DFT results

- Co2PdPt6 [C2/m]: r2SCAN meta-GGA Co 3d partial density of states at the Fermi level per eV per Co atom 0.92, Pd 4d partial density of states at the Fermi level per eV per Pd atom 0.78, Pt 5d partial density of states at the Fermi level per eV per Pt atom 0.79
- Ba5AgAu2 [I4/mcm, no. 140]: r2SCAN meta-GGA Ba 5d partial density of states at the Fermi level per eV per Ba atom 0.93, Ag 4d partial density of states at the Fermi level per eV per Ag atom 0.025, Au 5d partial density of states at the Fermi level per eV per Au atom 0.037